Calculated properties

- As1 Ge2 V1, two-dimensional crystal, +1% biaxial strain in its plane: r2SCAN+rVV10 (remark: doubtful) work function 4.59 eV
- SnBiSbTe4, sheet, +3% uniaxial strain in its plane, at right angles to a shortest lattice vector: LAK hole mass (harmonic mean over directions) 0.349 m_e
- ordered CrP0.5As0.5 (space group P-6m2, No. 187): DFT (PBE) formation energy -0.28 eV per atom
- titanium iron oxide TiFeO3 (space group R3c, No. 161), +2.25% biaxial strain in the (0001) plane: DFT-LDA (remark: doubtful) density of states within about 0.2 eV of the Fermi level 0.447 states/eV per atom, spin polarisation near the Fermi level -99.99 %